compound & symmetry & case & method & ħω_min of the three Cl normal modes (frozen host) [meV] & energy quantum of the second-highest of the three localised chlorine vibrations with the host held fixed [meV] & highest of the three localised-mode energies of chlorine (frozen host) [meV] \\
\hline
tetragonal TiAlN$_{2}$ & I4$_{1}$/amd & Cl$_\text{i}$, another low-energy site, Cl kicks out an N and takes its site, Cl next to 3 Al, 3 Ti and 5 N, host N displaced off lattice sites, 0.24 Å from the nearest ideal N site & r²SCAN & 41 & 50 & 51 \\
hexagonal TiB$_{2}$ & P6/mmm & Cl$_\text{i}$, energetically preferred site, Cl with 1 B and 3 Ti neighbors & r²SCAN & 62 & 66 & 66 \\